SiH$_3$SiHSiH$_3$ adsorbed on Si-terminated TaSi$_2$(10$\bar{1}$2) precovered with 6.5 I per nm², 1.53 nm² cell
functional: rev-vdW-DF2
remark: this method missed its lab check on clean surfaces; the surface itself rearranges; the layer rearranges into a higher form than its reference, and a lower one may exist; an adsorbate has partly split; the search may have missed a lower arrangement of the layer
formation energy (against SiH4(g) and H2(g)): 0.49 eV

HI adsorbed on Mo(110) with a precoverage of 1.8 CH$_2$CHCHCH$_2$ nm⁻², 1.12 nm² cell
functional: r2SCAN+rVV10//rev-vdW-DF2
remark: the same calculation in rev-vdW-DF2 missed its lab check on clean surfaces; the layer has a lower arrangement that the search missed
adsorption energy (negative if bound): -0.93 eV

rutile-phase TiO$_2$ containing 2 Sc and 1 Mo in place of Ti atoms per 16 formula units, lowest arrangement found, stress-free, space group Fmm2, the ideal rutile cell's axes a ≤ b
functional: PBEsol on r2SCAN+rVV10 geometries
remark: not checked against measurements; the rutile cell can't hold a distortion that may lower it; functionals give different space groups
mean Born effective charge of Ti along a: 6.08 e
mean Born effective charge of Ti along b: 6.08 e
mean Born effective charge of Ti along c: 7.39 e
mean Born effective charge of Sc along a: 4.14 e
mean Born effective charge of Sc along b: 4.14 e
mean Born effective charge of Sc along c: 5.51 e

bare Cu(111) surface, N atom (bonded to 2 C and Si) of intact adsorbed SiH2(NMe2)2, coverage 1.14 per nm²
functional: r2SCAN on r2SCAN+rVV10 geometries
remark: the hole is probably overscreened in this small cell
Bader charge of N (with the core hole, counting its charge): -1.34 e
adsorbate's gain of Bader electrons with the core hole (which overstates the charge transfer): 0.59

HfZrO4 (Pc), Ti on Hf's site next to interstitial H, polar orthorhombic phase, Hf and Zr in alternate (001) planes, charge -2, spin 1/2, about C1 symmetry, nucleus: O with 2 Zr at 2.10 to 2.22 Å, 1 Ti at 2.14 Å and 1 Hf at 2.25 Å, 2.14 Å from the atom with the most spin
functional: r2SCAN on HSE06 geometries
remark: in a test radical the isotropic part was over 25% off the all-electron value
isotropic ¹⁷O hyperfine coupling a: 1.66 MHz
axial ¹⁷O hyperfine coupling b (A∥ = a + 2b): -1.25 MHz

Ge (germanium), interstitial vanadium atom, at the measured lattice, charge +2, spin 3/2, about Td symmetry
functional: DD-PBE0 on HSE06 geometries
net spin on all the Ge atoms: 0.55 electrons
net spin on all the V atoms: 2.45 electrons

NH$_3$* + Br* → NH$_2$* + HBr* reaction on the (131) facet of C54-phase TiSi$_2$ (Si/Ti-terminated, a < b < c)
functional: harmonic transition-state theory on r2SCAN+rVV10//rev-vdW-DF2
remark: the same calculation in rev-vdW-DF2 missed its lab check on barriers
log10 of the forward rate constant in s⁻¹ (200 °C, per site at unit coverages): -11.0
log10 of the forward rate constant in s⁻¹ (300 °C, per site at unit coverages): -7.0
log10 of the forward rate constant in s⁻¹ (400 °C, per site at unit coverages): -4.3
log10 of the backward rate constant in s⁻¹ (300 °C, per site at unit coverages): 8.8

amorphous In-Ga-O with In:Ga = 1:2, Ga atom (neighbours O at 1.81, 1.82, 1.85 and 1.87 Å; nearest metal Ga at 3.14 Å; 2.42 Å from the defect) at interstitial H (charge +1; as a hydroxyl; nearest metals Ga at 2.4 Å, Ga at 2.5 Å, In at 3.0 Å, Ga at 3.2 Å and Ga at 3.3 Å)
functional: LAK on r2SCAN geometries
remark: such values missed their lab check; a learned potential made the glass; includes a lasting rearrangement of the glass
quadrupole coupling C_Q of ⁷¹Ga: 9.6 MHz
field-gradient asymmetry η: 0.71

polar orthorhombic hafnium oxide (Pca2$_1$), scandium on the hafnium site, net spin 1 μB at charge 0 and 0 μB at charge -1
functional: HSE06
remark: the same atoms are lower as another defect; from an extrapolated curve; such values missed their lab check
relaxation energy (charge 0, from the geometry of charge -1): 1.04 eV
Huang Rhys factor (charge 0, from the geometry of charge -1): 30

amorphous Ga-Zn-O with Ga:Zn = 1:1, O atom (bonded to 2 Ga and 1 Zn; 3.33 Å from the defect) at an O vacancy holding two H (charge +2; as one H on metal and a hydroxyl; the missing O was bonded to 2 Ga and 1 Zn; nearest metals Ga at 1.5 Å, Zn at 2.4 Å, Ga at 2.5 Å, Zn at 3.1 Å and Zn at 3.3 Å)
functional: HSE06 on r2SCAN geometries
remark: such values missed their lab check; a learned potential made the glass
quadrupole coupling C_Q of ¹⁷O: -4.50 MHz

amorphous Ga-Zn-O with Ga:Zn = 1:5, Zn atom (bonded to 5 O at 1.93 to 2.14 Å), defect-free, quenched sample 3
functional: r2SCAN with semicore states
remark: such values missed their lab check; a learned potential made the glass
quadrupole coupling C_Q of ⁶⁷Zn: 6.5 MHz

beta-silicon nitride, carbon on the silicon site adjacent to a vacant nitrogen site, on the N site with 3 Si neighbours at a mean 1.73 Å, net spin 0 μB at charge +1 and 1 μB at charge 0
functional: HISS + one-dimensional multiphonon theory with HSE06 coupling
remark: such values missed their lab check badly, and real capture can be far faster
direct multiphonon capture cross-section at 300 K (hole capture at charge 0): 1.3e-21 cm²

amorphous Ga-Zn-O with Ga:Zn = 1:2, Ga atom (bonded to 4 O; to 5 O without the defect; 2.50 Å from the defect) at an O vacancy holding one H (charge +1; as H on metal; the missing O was bonded to 3 Ga; nearest metals Ga at 1.8 Å, Ga at 1.9 Å, Ga at 2.5 Å, Zn at 3.4 Å and Zn at 3.6 Å)
functional: LAK on r2SCAN geometries
remark: such values missed their lab check; a learned potential made the glass; includes a lasting rearrangement of the glass; the sign means little, as η is near 1
quadrupole coupling C_Q of ⁷¹Ga: -20.0 MHz

AlN(0001), with three F for every four top Al atoms, after replacing 4.0 N per nm² by 3 F each, 1.00 nm² cell
functional: HSE06//r2SCAN+rVV10
remark: a rebuilt layer, which a real surface needn't reach; the polar slab has an unscreened field
shift of the vacuum level from the unmodified surface (against the potential deep in the slab): 0.44 eV

dissociation of adsorbed CH$_3$CH$_2$I into adsorbed CH$_3$CHI and H on Cl-precovered Rh(111) (6.0 Cl atoms per nm²), 1.01 nm² cell
functional: optB88-vdW//rev-vdW-DF2
remark: the same calculation in rev-vdW-DF2 missed its lab check on clean surfaces' barriers
activation barrier from the adsorbed reactant: 1.08 eV
reverse activation barrier from the separately adsorbed products: 0.69 eV

amorphous In-Zn-O with In:Zn = 1:5, Zn atom (bonded to 3 O at 1.86 to 1.94 Å), defect-free, quenched sample 4
functional: r2SCAN with semicore states
remark: such values missed their lab check; a learned potential made the glass
quadrupole coupling C_Q of ⁶⁷Zn: 54.2 MHz